DFT results

## rhombohedral GeBiSbTe4 (R-3m), +2% uniaxial strain parallel to [1-100]
rVV10 results
orientationally averaged effective hole mass (harmonic average): 0.080 mₑ
strain energy per atom: 2.521 meV per atom
axial stress under uniaxial loading (tensile positive): 1.131 GPa

## Li6O2ClBr (P4/mmm), +1% biaxial strain in the (001) plane
r2SCAN meta-GGA results
remark: doubtful
orientationally averaged effective hole mass (harmonic average): 1.206 mₑ

## cubic AgNbO3, fixed NaNbO3 cell
mBJ results
orientationally averaged effective hole mass (harmonic average): 1.526 mₑ

## InGaAlP3 (Cm), -0.8% biaxial strain in the (100) plane
r2SCAN meta-GGA results
orientationally averaged effective hole mass (harmonic average): 0.294 mₑ
strain energy per atom: 1.574 meV per atom
mean in-plane normal stress in the tension-positive convention: -1.393 GPa

## B1 RbBr
revTPSS results
orientationally averaged effective hole mass (harmonic average): 1.621 mₑ

## ordered MoS1.5Te0.5, 2D sheet
GGA-PBE results
orientationally averaged effective hole mass (harmonic average): 4.085 mₑ

## trigonal ordered Ge0.5Si0.5O2 (P321)
SCAN results
remark: doubtful
orientationally averaged effective hole mass (harmonic average): 2.177 mₑ

## tetragonal Y2Ga3N5 (I4/mmm)
GGA-PBE results
remark: doubtful
orientationally averaged effective hole mass (harmonic average): 0.315 mₑ

## monoclinic ordered Ge0.75Si0.25O2 (C2/m), -1% uniaxial strain parallel to [001]
LAK results
orientationally averaged effective hole mass (harmonic average): 1.329 mₑ
strain energy per atom: 1.014 meV per atom
axial stress under uniaxial loading (tensile positive): -2.706 GPa

## orthorhombic ordered Sn0.25Si0.75O2 (Immm)
GGA-PBE results
orientationally averaged effective hole mass (harmonic average): 1.387 mₑ
GH: 141.9 GPa
Young's modulus E in the Hill approximation: 353.9 GPa

## monoclinic LaAgSeTe (P21/c)
GGA-PBE results
orientationally averaged effective hole mass (harmonic average): 0.279 mₑ

## cubic ordered Mg0.5Hg0.5In2S4 (F-43m)
r2SCAN meta-GGA results
orientationally averaged effective hole mass (harmonic average): 1.202 mₑ

## monoclinic ordered SnS0.5Se0.5 (P21/m)
LDA (VWN) results
remark: doubtful
orientationally averaged effective hole mass (harmonic average): 0.414 mₑ

## sulvanite-type Cu3TaSe4, +2.4% uniaxial strain parallel to [111]
optB88-vdW results
orientationally averaged effective hole mass (harmonic average): 0.658 mₑ
strain energy per atom: 1.801 meV per atom
axial stress under uniaxial loading (tensile positive): 1.119 GPa

## cristobalite-type BPO4 (I-4)
r²SCAN+D4 results
remark: doubtful
orientationally averaged effective hole mass (harmonic average): 3.634 mₑ

## tetragonal CsLiZnF4 (P4/mmm), under 2 GPa
GGA-PBE results
orientationally averaged effective hole mass (harmonic average): 1.642 mₑ

## rhombohedral Rb2PbSeSO6 (R-3m), fixed Rb2CdSeSO6 cell
GGA-PBEsol results
orientationally averaged effective hole mass (harmonic average): 3.721 mₑ

## alpha-CdSO4
GGA-PBEsol results
remark: doubtful
orientationally averaged effective hole mass (harmonic average): 6.092 mₑ

## Ca2ZrTiO6 (P4/mmm)
GGA-PBE results
orientationally averaged effective hole mass (harmonic average): 1.527 mₑ

## tetragonal ordered PbHf0.5Ti0.5O3 (P4mm)
GGA-PBEsol results
orientationally averaged effective hole mass (harmonic average): 0.466 mₑ
E − E(P4/mmm): -18.29 meV per atom

## MgTaNbO6 (P-421m), +1.5% biaxial strain in the (100) plane
r2SCAN meta-GGA results
orientationally averaged effective hole mass (harmonic average): 2.002 mₑ

## monoclinic ordered MoSe0.25Te1.75 (Pm), biaxial ε∥ = -1.5%, (001) plane
GLLB-SC results
remark: doubtful
orientationally averaged effective hole mass (harmonic average): 0.785 mₑ

## CsAlSiO4 (P63)
GGA-PBEsol results
remark: doubtful
orientationally averaged effective hole mass (harmonic average): 1.799 mₑ

## MgTiO3 (I4/mcm)
GGA-PBE results
remark: doubtful
orientationally averaged effective hole mass (harmonic average): 0.656 mₑ

## Ga2Al2PAs3 (Cm), -1% uniaxial strain along [100]
PBE+D4 results
orientationally averaged effective hole mass (harmonic average): 0.209 mₑ

## rhombohedral ordered InSe0.75S0.25 (R3m), biaxial ε∥ = -1.6%, (0001) plane
PBE+D3(BJ) results
orientationally averaged effective hole mass (harmonic average): 0.162 mₑ
mean in-plane normal stress in the tension-positive convention: -1.257 GPa

## trigonal ordered MoS0.25Se1.75 (P3m1)
GFN1-xTB (tight binding) results
remark: doubtful: it relaxed to a cell whose proportions differ from the given one's by over 8%
orientationally averaged effective hole mass (harmonic average): 1.423 mₑ

## tetragonal Zr2PtNiGe2 (P-4m2), fixed Ti2PtNiGe2 cell
r2SCAN meta-GGA results
orientationally averaged effective hole mass (harmonic average): 0.473 mₑ

## A-type Y2O3 (P-3m1)
PBE+SOC results
orientationally averaged effective hole mass (harmonic average): 0.906 mₑ

## trigonal YGe2SbTe5 (P3m1)
rev-vdW-DF2 results
orientationally averaged effective hole mass (harmonic average): 0.152 mₑ

## trigonal BaMg2P2 (P-3m1), biaxial ε∥ = +2.25%, (0001) plane
optB88-vdW results
remark: doubtful: the cell isn't fully relaxed
orientationally averaged effective hole mass (harmonic average): 0.340 mₑ
strain energy per atom: 8.178 meV per atom
mean in-plane normal stress in the tension-positive convention: 2.324 GPa

## tetragonal PbTiO3 (P4mm), +0.5% biaxial strain in the (001) plane
GGA-PBE results
remark: doubtful: it relaxed to a cell whose proportions differ from the given one's by over 8%
orientationally averaged effective hole mass (harmonic average): 0.596 mₑ
strain energy per atom: 0.356 meV per atom
mean in-plane normal stress in the tension-positive convention: 0.787 GPa